HSEsol run on MgZn₅O₆ (space group P3̄m1) finished: theoretical Eg = 3.1 eV